Within r2SCAN+rVV10, monoclinic (P21/c) Hf0.5Zr0.5O2 with Nd on 18.8% of the cation sites and compensating vacancies on 4.69% of the O sites (stress-free, one quasi-random Hf13Zr13Nd6O61 cell) (remark: a more distorted form of the stress-free monoclinic phase is lower) is found to have a monoclinic angle of 98.0 degrees and a volume per cation site of 36.30 Å³.
Within r2SCAN+rVV10, Y-doped m-HfO2 (space group P21/c), 6.25 cat.% Y, with 1.56% compensating and 3.12% uncompensated vacancies on the O sites (stress-free, one quasi-random Hf30Y2O61 cell) is found to have a monoclinic angle of 99.0 degrees and a volume per cation site of 34.49 Å³.